Calculations on rhombohedral Al4Sc2InN7 (R3m) with evGW0@r2SCAN yield a calculated smallest direct gap of 2.800 eV.